Calculations on MnHClF2 (P21/m) with r2SCAN+U+rVV10 yield a calculated Eg of 4.8 eV. With HSE06, we obtain for Aurivillius-phase Bi2W2O9 (Pbcn) a calculated Eg of 3.6 eV. Experiment gives Bi2W2O9 (aurivillius-like) a band gap of 3.0 eV. Calculations on C23H28N2O5 (C2) with r2SCAN+rVV10 yield a calculated Eg of 4.0 eV. Calculations on Pd8Cu2Te (C2/m) with HSE06 yield a calculated Eg of 0.0 eV. With HSE06, we obtain for TbYH2I4 (P-6m2) (remark: 4f levels left out) a calculated Eg of 3.6 eV. Calculations on FrLiMgPo2 (I-4m2) with HSE06 yield a calculated Eg of 2.1 eV. Calculations on Cs3SrPu2Br9 (P-3m1) with HSE06 yield a calculated Eg of 1.1 eV. Calculations on Ge2VF8 (P-1) with r2SCAN+U+rVV10 yield a calculated Eg of 1.6 eV.